Calculated properties

Al6N3As2Sb [Cm] | r2SCAN | unit-cell edge length a: 11.94 Å | unit-cell edge length b: 3.533 Å | lattice constant c: 10.22 Å | calculated density: 4.019 g/cm³ | mean nearest-neighbour (NN) spacing: 2.053 Å | conventional unit cell angle β: 114.3 deg
B2 PbSe, at 4 GPa | r2SCAN | unit-cell edge length a: 3.684 Å | calculated density: 9.501 g/cm³ | mean nearest-neighbour (NN) spacing: 3.191 Å | minimum distance from Pb to its nearest neighbors: 3.191 Å | longest Pb–X distance (X = first-shell neighbor): 3.191 Å | ΔV/V: -6.265 %; vs lab value: PbSe (Fm-3m) at ambient pressure: density = 8.3 g/cm³